Simulation summary

We ran r2SCAN meta-GGA on alpha-TbB₃O₆ and found that its CBM effective mass is 2.20 m_0. When CsNa₂NbO₄ (space group I4̄2m) is calculated with r2SCAN meta-GGA, the CBM effective mass is 0.63 m_0. When BaPdTe (space group I4₁md) is calculated with r²SCAN+rVV10, the CBM effective mass is 0.33 m_0. We ran r²SCAN+rVV10 on CmSI (space group R3̄m) and found that its CBM effective mass is 6.10 m_0. We ran r²SCAN+rVV10 on NaTl₂In₃Cl₆ (space group C2/m) and found that its CBM effective mass is 0.46 m_0. We ran r2SCAN meta-GGA on KAsSeO₆ (space group P312) and found that its CBM effective mass is 0.68 m_0. When CoTe₂O₅ (space group Pbcn) is calculated with r²SCAN+U, the CBM effective mass is 1.10 m_0. We ran r²SCAN+rVV10 on CuC₁₀N₃H₉Cl₂ (space group C2) and found that its CBM effective mass is 19.00 m_0. When C13H14O4 (space group P-1) is calculated with r²SCAN+rVV10, the CBM effective mass is 49.00 m_0. We ran r²SCAN+rVV10 on ZrSe2IBr (space group P-1) and found that its CBM effective mass is 2.90 m_0. We ran r²SCAN+rVV10 on BaLaCuTe₂S (space group Cmcm) and found that its CBM effective mass is 0.51 m_0. When Tm₂NpN₄ (space group Pbam) is calculated with r2SCAN meta-GGA, the CBM effective mass is 1.30 m_0. We ran r2SCAN meta-GGA on Bi₂Cu₂HfO₄Se₂ (space group I4/mmm) and found that its CBM effective mass is 0.23 m_0. When C8H10Br2CdN6O2 (space group P-1) is calculated with r²SCAN+rVV10, the CBM effective mass is 8.50 m_0. When Ca₂Rh₃O₈ (space group C2/m) is calculated with r2SCAN meta-GGA, the CBM effective mass is 6.40 m_0. When Lu₁₁Y₅O₂₄ (space group C2) is calculated with r2SCAN meta-GGA, the CBM effective mass is 0.49 m_0. We ran r²SCAN+rVV10 on RaSr2Te3 (space group P-3m1) and found that its CBM effective mass is 0.38 m_0. We ran r2SCAN meta-GGA on TlGaMo₂O₈ (space group P3̄m1) and found that its CBM effective mass is 3.20 m_0. When Ca₃(SO₄)₃·2H₂O (space group C2) is calculated with r2SCAN meta-GGA, the CBM effective mass is 0.57 m_0. When C₃₀H₃₀Dy₂N₂O₁₆ (space group P1̄) is calculated with r²SCAN+rVV10, the CBM effective mass is 41.00 m_0. We ran r²SCAN+U on NiMn3O8 (space group R-3m) and found that its CBM effective mass is 1.40 m_0. When C25H34O3 (space group P1) is calculated with r²SCAN+rVV10, the CBM effective mass is 27.00 m_0. We ran r2SCAN meta-GGA on Rb₂KHoF₆ (space group P2₁/c) and found that its CBM effective mass is 0.54 m_0. When Na₂NdPmTe₄ (space group P2/m) is calculated with r²SCAN+rVV10, the CBM effective mass is 0.45 m_0.